First-principles data

Sc2ZrIn in P4/mmm | PBEsol | elastic-constant Debye temperature TD: 332.5 K
CdHgZn2Se4 in Pm | r2SCAN | elastic-constant Debye temperature TD: 209.2 K
NbPd2Au in R-3m, on the lattice of VPd2Au | PBEsol | elastic-constant Debye temperature TD: 305.8 K
Cd2HfZrN4 in P2/m | HSE06 | elastic-constant Debye temperature TD: 411.3 K